DFT results

[HSE06] ordered Al0.5In0.5P (space group #115): calculated band gap = 2.28 eV [measured: Al0.5In0.5P (alloy, F-43m): smallest direct gap 2.61 eV (film, 6e+17 carriers per cm³, p-type cladding layer in laser structure, photoreflectance)]
[r²SCAN] AlTaCN (space group P3m1): formation energy per atom = -0.64 eV atom⁻¹